First-principles data

[LDA] HfTaV2Ge2 in P4mm: electronic density of states near the Fermi level (within about 0.2 eV) = 0.395 states/eV per atom
[PBEsol] Pt2Si in I4/mmm, +3.6% shear strain between [110] and [001]: electronic density of states near the Fermi level (within about 0.2 eV) = 0.249 states/eV per atom, avg. Fermi velocity vF = 10.40 10⁵ m/s, strain energy per atom = 3.852 meV/atom, shear stress τ = 2.223 GPa